DFT results

Compound & Symmetry & System & Functional & Result \\
\hline
Mo$_{3}$TaN$_{4}$ & P$\bar{3}$m1 & (10$\bar{1}$0) surface, 7.4 Å film & PBEsol & WF 4.6 eV \\
CsCuCl2Br & Cmcm & (100) surface, 10.8 Å film & PBEsol & surface energy per unit area 0.2 J m-2 \\